First-principles data

r²SCAN predicts that Cu<sub>3</sub>KTe<sub>2</sub> in #194 has a net magnetic moment of 0.00 μB per atom.
HSE06 predicts that tetragonal TlInSe2 in I4/mcm has a calculated least direct gap of 1.24 eV, a density of 6.80 g/cm³ and an energy above competing phases of -49 meV/atom. Experimentally, it has a smallest direct gap of 1.36 eV (TlSe type, single crystal, forbidden direct transition, extrapolated to zero pressure, optical absorption) and a density of 7.18 g/cm³ (tetragonal, single crystal, 293 K).
r2SCAN+U predicts that β-VAg<sub>3</sub>O<sub>4</sub> has a density of 6.00 g/cm³ and an energy above competing phases of 36 meV/atom.
GGA-PBE gives BaSiOS<sub>2</sub> in #19 a calculated band gap of 3.98 eV.
HSE06 gives Rb2NaTaS4 in C2 a calculated least direct gap of 3.87 eV.
r²SCAN predicts that InAl3Se6 in Pc has a density of 4.20 g/cm³, an energy above competing phases of 9 meV/atom and a cohesive energy of 3.76 eV/atom.
r²SCAN gives GaTa<sub>4</sub>C<sub>3</sub> in #194 a density of 13.58 g/cm³, an energy above competing phases of -8 meV/atom, a cohesive energy of 7.85 eV/atom and a states at Fermi level of 0.30 per eV per atom.
r²SCAN gives Ca3HgTl in Pmc21 a density of 5.63 g/cm³, an energy above competing phases of 27 meV/atom, a cohesive energy of 2.24 eV/atom and a states at Fermi level of 0.61 per eV per atom.
G0W0 from r2SCAN gives scheelite-type TcRbO<sub>4</sub> a calculated excess of the least direct gap over the band gap by G0W0, before the exciton of 0.00 eV.
HSE06 predicts that K2NiF4-type HfSr<sub>2</sub>O<sub>4</sub> has a calculated least direct gap of 5.44 eV.
r2SCAN+rVV10 gives Gd<sub>2</sub>C<sub>3</sub>N<sub>6</sub> in #12 a largest atomic moment of 6.88 μB, a magnetisation of 0.00 T and a lead of parallel spins over the best other order of -2 meV per magnetic atom.
r2SCAN+U+rVV10 predicts that Co<sub>2</sub>Sr<sub>2</sub>O<sub>5</sub> in #46 has a formation energy of -2.08 eV per atom.
r2SCAN+rVV10 predicts that K<sub>2</sub>Mg<sub>2</sub>C<sub>3</sub>O<sub>9</sub> in #194 has a net magnetic moment of 0.00 μB per atom.
HSE06 predicts that NaSrSb in Pnma has a calculated least direct gap of 1.74 eV.
r2SCAN+rVV10 gives Cd<sub>4</sub>Ag<sub>2</sub>PdRh in #99 a formation energy of -0.20 eV per atom.
r²SCAN gives VGdB<sub>4</sub> in #191 a formation energy of -0.67 eV per atom.
r²SCAN predicts that Ga<sub>5</sub>Dy<sub>2</sub>Ge<sub>7</sub> in #1 (remark: 4f moments left out) has a net magnetic moment of 0.00 μB per atom.
r²SCAN predicts that ZnBe<sub>4</sub>Fe in #216 has a largest atomic moment of 2.41 μB, a magnetisation of 0.00 T, a size of the spin polarisation at Fermi level of 0.0 % and a lead of parallel spins over the best other order of -63.5 meV per magnetic atom.
r²SCAN predicts that Pb<sub>4</sub>PdMg<sub>7</sub> in #215 has a density of 5.90 g/cm³, an energy above competing phases of 136 meV/atom, a cohesive energy of 2.39 eV/atom and a states at Fermi level of 0.38 per eV per atom.
r2SCANh predicts that NbYRa<sub>2</sub>O<sub>6</sub> in #225 has a net magnetic moment of 0.00 μB per atom.
HSE06 predicts that Hf<sub>2</sub>LuCsO<sub>6</sub> in #71 has a calculated band gap of 6.09 eV.
GGA-PBEsol gives W<sub>7</sub>Fe<sub>3</sub>N<sub>12</sub> in #12 a volume of 10.0 Å³ per atom.
HSE06 gives ReNaO<sub>4</sub> in #141 a calculated least direct gap of 5.80 eV, a calculated band gap with spin-orbit coupling of 5.79 eV, a density of 4.72 g/cm³ and an energy above competing phases of 9 meV/atom. When ReNaO4 (I41/a) is measured, the density is 5.24 g/cm³.
r²SCAN gives PdP<sub>2</sub>O<sub>6</sub> in #53 a formation energy of -1.87 eV per atom.